r2SCAN+rVV10 run on Co-doped tetragonal (P42/nmc) Hf₀.₅Zr₀.₅O₂ with Co on 9.38% of cation sites and compensating vacancies on 4.69% of O sites, σ = 0, single SQS configuration, Zr₁₅Hf₁₄Co₃O₆₁ finished: mean qB(Co) = 1.36 e, mean qB(Hf) = 2.73 e, mean qB(Zr) = 2.69 e, mean qB(O) = -1.35 e
r2SCAN+rVV10 run on Co-doped tetragonal (P42/nmc) Hf₀.₅Zr₀.₅O₂ with Co on 6.25% of cation sites and compensating vacancies on 3.12% of O sites, σ = 0, single SQS configuration, Hf₁₅Zr₁₅Co₂O₆₂ finished: mean qB(Co) = 1.38 e, mean qB(Hf) = 2.73 e, mean qB(Zr) = 2.69 e, mean qB(O) = -1.36 e